Simulation summary

We ran r2SCAN+rVV10 with HSE06 band edges on a H interstitial (H_i) in HfSnS3 [Pnma] and found that its (1+/1-) transition level above the valence band is 1.27 eV and its (1+/1-) transition level below the conduction band is 0.40 eV. We ran HSE06 on Co on Ru's site in NaYRuH6 [F-43m] (remark: further charges may be stable) and found that its (1+/0) donor level above the valence band is 3.08 eV, its (1+/0) donor level below the conduction band is 0.86 eV, its (0/1-) acceptor level above the valence band is 3.27 eV and its (0/1-) acceptor level below the conduction band is 0.68 eV. When the (110) face of Cu2ZnSiSe2S2 [C2] (top layer a half-occupied layer of Se, then Zn, from the bulk band edges) is calculated with HSE06, the electron affinity is 3.74 eV. When an Ag antisite on the Au site (Ag_Au) in AgAuO2 [P21/c] (host decomposition products as atomic reservoirs) is calculated with r2SCAN with HSE06 band edges (remark: further charges may be stable), the formation energy at the VBM for charge state 0 is 0.17 eV, the formation energy at the VBM for charge state -1 is 1.61 eV and the formation energy at the VBM for charge state -2 is 4.09 eV. We ran r2SCAN with HSE06 band edges on substitutional Zr on the Sc site (Zr_Sc) in BaSc2Si3O10 [P21/m] and found that its emission linewidth at 300 K for hole capture by the 0 charge state is 0.74 eV. When the (10-10) face of V4CP2 [P-62m] (top layer V2CP2, then V) is calculated with r²SCAN, the E_vac − EF is 4.88 eV. We ran r2SCAN+rVV10 with HSE06 band edges on a Ba interstitial (Ba_i) in Ba4SeS3 [Cmmm] (under the most favorable growth conditions for the defect) (remark: further charges may be stable) and found that its formation energy for EF in the middle of the band gap is 1.05 eV. When the (101) face of CdZn2Te3 [Cc] (top layer Te, then CdZn2Te, from the bulk band edges) is calculated with r2SCAN+rVV10, the E_vac − E_VBM is 5.40 eV. We ran r2SCAN with HSE06 band edges on an O vacancy (V_O) in cassiterite (SnO2) (under the most favorable growth conditions for the defect) and found that its formation energy at the VBM for charge state +2 is -2.84 eV. We ran r2SCAN with HSE06 band edges on an O antisite on the N site (O_N) in Ba2CaC6O6N6 [R-3] and found that its (1+/1-) transition level above the valence band is 4.29 eV and its (1+/1-) transition level below the conduction band is 1.74 eV. We ran r2SCAN+rVV10 on C10H16Cl4CuN2 [P1] and found that its average volume per atom is 10.8 A^3/atom. We ran r2SCAN with HSE06 band edges on substitutional Sb on the Ge site (Sb_Ge) in Li4GeO4 [Cmcm] and found that its zero-phonon transition energy for hole capture by the q = 0 defect is 3.71 eV, its reorganisation energy λ for hole capture by a centre of charge 0 is 1.51 eV, its mean phonon energy Eph for capture of a hole by the 0 charge state is 66 meV, its lower bound to the Huang-Rhys S factor for hole capture at a centre in charge state 0 is 22.7, its classical energy barrier for hole capture by multiphonon emission at charge 0 is 0.80 eV and its photoluminescence peak energy for radiative recombination of a valence-band hole with the defect in charge state 0 is 2.20 eV. When dysprosium replacing copper in CuGaOS [P2$_1$/c] is calculated with r2SCAN with HSE06 band edges (remark: further charges may be stable; 4f levels left out), the (2+/1+) double donor level above the valence band is 1.22 eV, the (2+/1+) double donor level below the conduction band is 0.12 eV, the (1+/0) donor level above the valence band is 1.31 eV and the (1+/0) donor level below the conduction band is 0.03 eV. We ran DD-RSH-CAM on a H interstitial (H_i) in InAsSe3 [Cmc21] and found that its (1+/1-) transition level above the valence band is 0.85 eV and its (1+/1-) transition level below the conduction band is 0.40 eV. We ran r2SCAN with HSE06 band edges on a Hf vacancy (V_Hf) in Hf3O3N2 [Cm] (under growth conditions most conducive to the defect, on the 2a site at (0.06, 0, 0.69)) and found that its formation energy at the VBM for charge state +3 is 4.99 eV, its formation energy at the VBM for charge state +2 is 5.29 eV, its formation energy at the VBM for charge state +1 is 6.46 eV, its formation energy at the VBM for charge state -2 is 12.38 eV, its formation energy at the VBM for charge state -3 is 13.89 eV and its formation energy at the VBM for charge state -4 is 15.81 eV. We ran r2SCAN+rVV10 on BiPoCl [P3m1] and found that its E_form is -0.67 eV/atom. We ran r2SCAN with HSE06 band edges on H vacancy in Pr2(HPO3)3·H2O [P21/c] (site 4e at 0.14 0.75 0.33) (remark: 4f levels left out) and found that its (1+/0) donor level above the valence band is 2.69 eV, its (1+/0) donor level below the conduction band is 4.74 eV, its (0/1-) acceptor level above the valence band is 3.95 eV and its (0/1-) acceptor level below the conduction band is 3.48 eV. We ran r²SCAN on C on Si's site next to interstitial C in diamond cubic Si [Fd-3m] and found that its (0/1-) acceptor level above the valence band is 0.82 eV. We ran r²SCAN on a disordered solid solution of SrTi0.25Nb0.75O3 [Pm-3m] and found that its E_form is -3.20 eV/atom. We ran r²SCAN on substitutional K on the Sn site complexed with a Sn vacancy (K_Sn–V_Sn) in alpha-SnO (remark: the host may rearrange around K_Sn–v_Sn(-1); at or just beyond a band edge in HSE06) and found that its (1-/3-) transition level above the valence band is -0.26 eV. When the (110) surface of Ba4MnSn3O12 [Im-3m] (ending in half a plane of O over Ba2Sn2O2, from the bulk band edges) is calculated with HSE06, the E_vac − E_VBM is 7.50 eV. We ran HSE06 on substitutional Er on the Hg site (Er_Hg) in HgZnS2 [P-4m2] (remark: 4f levels left out) and found that its (1+/0) donor level above the valence band is 1.54 eV and its (1+/0) donor level below the conduction band is 0.00 eV. We ran r²SCAN on the (110) face of LaAgIn2 [Cmcm] (top layer La, then Ag) and found that its mean tensile surface stress (τ11 + τ22)/2 is 0.7 N/m. When the (011) face of C18H12CuKN2O2 [P-1] (top layer H (out of COH), then H (out of CH2), C (out of CuC2NH), CH (out of C4H), C (out of CH2), N, 2 H (out of CH2), 3 C (out of C4H), CuCNH (out of CuC2NH), CH (out of CH2), C, 2 C, CO (out of COH) and C2H, from the bulk band edges) is calculated with HSE06, the E_vac − E_VBM is 4.29 eV. When a W antisite on the Ca site (W_Ca) in tetragonal double perovskite Sr2CaWO6 is calculated with r2SCAN with HSE06 band edges (remark: further charges may be stable; The perfect crystal gains by a distortion that a defect or a carrier set off in another calculation, so it is probably unstable at 0 K, and these numbers are for the undistorted form), the unpaired-spin count for q = +5 is 1, the unpaired-spin count for q = +4 is 0.00 and the unpaired-spin count for q = +3 is 1. We ran r2SCAN with HSE06 band edges on interstitial O in Sr2RhSbO6 [P21/c] (in the growth that favours it most) (remark: further charges may be stable) and found that its formation energy for EF in the middle of the band gap is 3.33 eV. We ran r²SCAN on the (100) face of Nb2Si [Pnma] (top layer a half-occupied layer of Si, then Nb) and found that its E_vac − EF is 4.56 eV. When the (0001) face of HoCd2 [P6/mmm] (top layer a half-occupied layer of Ho, then 2 Cd) is calculated with r²SCAN, the E_vac − EF is 2.87 eV. When the (110) surface of Zr2Fe [I4/mcm] (ending in 2 Zr over Zr) is calculated with r²SCAN, the E_vac − EF is 3.49 eV. When a S vacancy (V_S) in KDyS2 [R-3m] is calculated with r2SCAN+rVV10 with HSE06 band edges (remark: further charges may be stable), the zero-phonon transition energy for hole capture by the q = +1 defect is 1.80 eV, the reorganisation energy λ for hole capture by a centre of charge +1 is 0.79 eV, the mean phonon energy Eph for capture of a hole by the +1 charge state is 21 meV, the lower bound to the Huang-Rhys S factor for hole capture at a centre in charge state +1 is 36.6, the classical energy barrier for hole capture by multiphonon emission at charge +1 is 0.33 eV and the photoluminescence peak energy for radiative recombination of a valence-band hole with the defect in charge state +1 is 1.02 eV. When the (111) face of cubic double perovskite Sr2CrNbO6 (top layer a half-occupied layer of Cr, then SrO3, from the bulk band edges) is calculated with HSE06, the E_vac − E_VBM is 4.74 eV. We ran r²SCAN on the (010) face of ScTi9N9 [P-1] (top layer a half-occupied layer of Ti, then TiN) and found that its mean tensile surface stress (τ11 + τ22)/2 is 0.4 N/m.